1. hexagonal NbN in P-6m2, #187, V_N–F complex: PBEsol on rescaled r²SCAN geometries (remark: not checked against measurements) log10 of the vacancies per host atom needed to trap half of the F (100 °C) -52.8, log10 of the vacancies per host atom needed to trap half of the F (400 °C) -29.6, log10 of the vacancies per host atom needed to trap half of the F (800 °C) -18.9
2. cubic HfC in Fm-3m, #225, V_Hf–F complex: r²SCAN+rVV10 on rescaled r²SCAN geometries (remark: not checked against measurements; the lone vacancy reconstructs, with host C displaced off the lattice sites) log10 of the vacancies per host atom needed to trap half of the F (100 °C) -76.8, log10 of the vacancies per host atom needed to trap half of the F (400 °C) -42.1, log10 of the vacancies per host atom needed to trap half of the F (800 °C) -26.1